First-principles data

tetragonal InGa2AlAs4 (space group P-42m) by LDA -> volume 23.4 Å³/atom